DFT results

With r2SCAN+rVV10, we obtain for BaSn2O3 (C2/c, no. 15) a mass per unit volume of 5.73 g/cc, a formation energy with respect to competing phases of 112 meV per atom and a cohesive energy per atom of 4.97 eV/atom.

Calculations on Na3In2Sn (P21/m, no. 11) with r²SCAN yield a heat of formation of -0.24 eV/atom.

Calculations on GeSiTe3 (P-31m) with r2SCAN+D4 yield a G-modulus of 13 GPa and a Young's modulus of elasticity of 33 GPa.

Calculations on In3Al5O12 (Ia-3d, no. 230) with HSE06+D3 (remark: without LO-TO splitting) yield a highest optical phonon frequency at Γ of 924 cm^-1.